Simulation summary

At the rev-vdW-DF2 level, the reaction cyclo[C(CH2CH3)(O)CHCHCHCH]* + O* → cyclo[C(CH2CH3)(O)CHCCHCH]* + OH* on Ir(100) (remark: not checked against measurements) shows a reaction energy at infinite separation of the adsorbed species of 0.28 eV.
According to r2SCAN meta-GGA, C on N's site in Si2N2O in Cmc21 (net spin 1 μB at charge 0 and 0 μB at charge -1) has a ΔQ (0/-1) of 1.20 amu^½ Å and a largest atom displacement on changing charge state, 0/-1 of 0.12 Å.